Calculated properties

PBEsol+D3 predicts that monoclinic Tb4N2Se3 [C2/m] has a combined spectral width of the hyperbolic regions of 310 cm⁻¹ and a wavenumber of the softest optical phonon of 74 cm⁻¹.
PBEsol+D3 gives rhombohedral NdOF [R-3m] a combined spectral width of the hyperbolic regions of 189 cm⁻¹ and a wavenumber of the softest optical phonon of 104 cm⁻¹.